Calculated properties

the gas-phase dissociative ionization e⁻ + SiMe(NC4H8) → SiMe⁺ + NC4H8 + 2 e⁻ (ligand: pyrrolidino) was studied in PBE0-D3(BJ)//ωB97X-D3(BJ) (remark: not checked against measurements), where its thermochemical threshold energy at 0 K equals 10.92 eV.